Computed values

r2SCAN+rVV10 run on Hf1 Pa1 Se4 (C2/m, no. 12) finished: formation energy per atom = -1.5 eV atom⁻¹
r2SCAN+rVV10 run on P1 S2 Se2 Y1 (P-1, no. 2) finished: formation energy per atom = -1.1 eV atom⁻¹
r2SCAN+rVV10 run on MoSe1.857O0.143 (R3m), random alloy finished: formation energy per atom = -0.8 eV atom⁻¹
r2SCAN+U run on Ag2NiScF7 (Imm2) finished: formation energy per atom = -2.6 eV atom⁻¹
r2SCAN run on Cu3 O4 Sn1 (Cm, no. 8) finished: formation energy per atom = -0.8 eV atom⁻¹
r2SCAN+rVV10 run on Ce1 F2 O6 P2 (P-3m1, no. 164) finished: formation energy per atom = -2.9 eV atom⁻¹
r2SCAN+rVV10 run on Cl3 In1 Rb1 Tl1 (C2/m, no. 12) finished: formation energy per atom = -1.5 eV atom⁻¹
r2SCAN+rVV10 run on Bi1.867Ga0.133Te3 (R-3m), random alloy finished: formation energy per atom = -0.3 eV atom⁻¹